[rev-vdW-DF2//r2SCAN+rVV10] bare Ru(0001), HfI4 adsorbed on a full inhibitor layer of pyridine (bound by pyridine → pyridine*; 2.5 per nm²), 1.57 nm² cell (remark: not checked against measurements): energy change on adsorption of the intact molecule (negative if bound) = -0.58 eV
[HSE06-D3(BJ)//r2SCAN+rVV10] methylated a-SiO2 (SiOCH model) with 2.8 Si-CH3 and 1.4 OH per nm², benzaldehyde adsorbed, 1.45 nm² cell (remark: not checked against measurements; a lower, reacted state exists; one patch of a glass that a learned potential made; the slab may have a lower form): energy change on adsorption of the intact molecule (negative if bound) = -0.92 eV
[HSE06-D3(BJ)//r2SCAN+rVV10] hydroxylated ZrO2(-111) in the monoclinic phase, with 4.5 bridging OH/nm², MoO2Cl2 adsorbed on a full inhibitor layer of ethanol (bound by EtOH + OH* → C2H5O* + H2O; 4.5 per nm²), 1.33 nm² cell (remark: not checked against measurements; includes a rearrangement of the surface): energy change on adsorption of the intact molecule (negative if bound) = -2.08 eV
[ωB97M-V//r2SCAN+rVV10] amorphous Si3N4 with surface densities of 4.3 NH2 and 4.3 NH per nm², H2 adsorbed on a full inhibitor layer of benzotriazole (bound by benzotriazole + NH2* → C6H4N3* + NH3; 3.4 per nm²), 1.16 nm² cell (remark: r2SCAN+rVV10 missed its lab check on layers' densities and losses; one patch of a glass that a learned potential made; the slab has a lower form): energy change on adsorption of the intact molecule (negative if bound) = -0.17 eV